Formula; System; Functional; Remark; Si 2p CLS vs. the mean BE inside defect-free 4H-SiC [eV]; Si 2p ΔBE (initial-state part, ref. mean BE inside 4H-SiC without the defect) [eV]; Si 2p CLS, final-state part (ref. mean line inside defect-free 4H-SiC) [eV]
SiO2 on (1-100)-oriented SiC (4H polytype); "added Si atom (bonded to 1 O at 1.65 Å and 3 Si at 2.23 to 2.25 Å; 0.2 Å into the amorphous SiO2 from the interface) at Si on C's site (charge 0; 0.2 Å into the amorphous SiO2 from the interface) in a stack"; PBEsol ΔSCF on HSE06 geometries; "atoms' shifts narrowly missed their lab check; one small model of the interface; the frozen core made Si's shifts 12% too large in test molecules; includes this model's interface dipole"; -1.07; -1.07; 0.00